Calculated properties

LiRhS2 (P-3m1) by B1WC => computed min. direct gap 2.146 eV
silver dithionate (P2_1/m) by DFT-HSE06 (remark: doubtful: this method may have relaxed the cell to another structure than the given one) => computed min. direct gap 3.481 eV
Mg2S3O (P21) by DFT-HSE06 => computed min. direct gap 3.056 eV
ZnCdMgS3 (R3m) by HSEsol => computed min. direct gap 2.818 eV
wurtzite beryllium oxide by TM => computed min. direct gap 7.623 eV; vs observed: band gap 10.6 eV
Ti2PbO5 (Pmmn) by DSH => computed min. direct gap 5.006 eV
SnHf2Pb3O9 (P3m1) by WC => computed min. direct gap 3.013 eV
AgLaSeTe (R-3m) by DFT-r2SCAN => computed min. direct gap 1.855 eV
Al4P2AsSb (Amm2), under biaxial strain of +1.5% in the (001) plane by MGGAC => computed min. direct gap 1.448 eV
CdCuAgSiTe4 (I-4) by r2SCAN+rVV10 => computed min. direct gap 0.646 eV
arsenic selenide (R-3m), under biaxial strain of +1.2% in the (0001) plane by rev-vdW-DF2 (remark: doubtful: the gap is so narrow that the bands may be crossed or inverted) => computed min. direct gap 0.100 eV; vs observed: unstrained As2Se3 (phase not stated): smallest direct gap 2.0 eV (single crystal, 300 K, optical absorption)
AuY2LiO2Te2 (P-4m2), uniaxially strained by +0.8% along [100] by DFT-HSE06 => computed min. direct gap 2.065 eV, strain energy per atom 0.462 meV atom⁻¹, uniaxial stress σ (positive in tension) 0.938 GPa
TiSnPtS6 (P3m1), on the lattice of TiSnPtSe6 by optB88-vdW => computed min. direct gap 0.361 eV
ZnSc2GeO6 (R3), +5.4% [11-20]/[1-100] shear strain by DFT-HSE06 => computed min. direct gap 5.240 eV
T2-Al2MgC2 by sX-LDA => computed min. direct gap 3.570 eV
ZrHf3Ba4O12 (P4/mmm) by M06-2X => computed min. direct gap 8.429 eV